Calculated properties

Q: What does PBEsol on HSE06 geometries give for interstitial Os in diamond cubic Si (Fd-3m) (charge +1, spin 1/2, about D2d symmetry, nucleus: Si with 4 Si at 2.33 to 2.36 Å, 4.79 Å from the atom with the most spin, mean of 4 alike) (remark: sensitive to the k-mesh)?
A: The site spin magnetisation (Voronoi-cell integration) is 0.005 electrons.

Task: estimate the PBEsol on HSE06 geometries result for P on Si's site next to interstitial C in 4H-SiC (P63mc) (4H polytype, charge 0, spin 1/2, on the hexagonal site of Si, about Cs symmetry, nucleus: Si with 5 C at 1.86 to 2.21 Å, 2.21 Å from the atom with the most spin, mean of 2 alike).
Answer: site spin magnetisation (Voronoi-cell integration) 0.036 electrons